PET-OMat-S (machine-learned potential) gives Hf2Mn (space group No. 139) a compression modulus of 116 GPa.
GGA-PBEsol gives LiSrBi (space group P4/nmm) a compression modulus of 32 GPa.
PET-OMat-S+D3(BJ) (machine-learned potential) predicts that zirconium tungstate (space group No. 164) (remark: doubtful: the cell is unstable against strain in DFT) has a compression modulus of 38 GPa. When ZrW2O8 (cubic, P213) is measured, the bulk modulus is 72.5 GPa.
HSE gives InB3N4 (space group P-4m2) a compression modulus of 306 GPa.
SevenNet-0 (machine-learned potential) predicts that PtNiGeSi (space group Pmc21) has a compression modulus of 143 GPa.
PET-OMAD-S (machine-learned potential) predicts that Cd2MgS2Te (space group No. 44) has a compression modulus of 50 GPa.
HSE12s predicts that SrIrGe2 (space group No. 166) has a compression modulus of 87 GPa.
GGA-PBEsol predicts that LaYSnSe (space group No. 160) has a compression modulus of 62 GPa.
GGA-PBEsol gives RuRhPt2Al4 (space group No. 99) a compression modulus of 210 GPa.
BLYP predicts that ordered Rb0.5Na0.5Ag2AuS2 (space group No. 12) has a compression modulus of 16 GPa.
GGA-PBEsol predicts that LaRhNiGa2 (space group No. 119) has a compression modulus of 110 GPa.
GGA-PBEsol gives ordered Ba0.5Sr0.5Zn0.5Cd1.5AlSi (space group No. 1) a compression modulus of 58 GPa.
PET-MAD-S 1.6 (machine-learned potential) gives Na2CuSnCl6 (space group R3) a compression modulus of 34 GPa.
PET-OMAD-S (machine-learned potential) predicts that Pd2AlIn3 (space group Pn-3m) has a compression modulus of 92 GPa.
GGA-PBEsol gives NbRuMo (space group No. 156) a compression modulus of 257 GPa.
GGA-PBEsol gives ZnAlPS (space group No. 160) a compression modulus of 81 GPa.